- RhCl3·(CH3)3CNH2 adduct preceding gas-phase protolysis to Rh((CH3)3CNH)Cl2 and HCl, singlet: ωB97M-V//ωB97X-D3(BJ) (remark: not checked against measurements; a ground state's spin is unsure) ΔH(298 K) relative to separated reactants -187.0 kJ/mol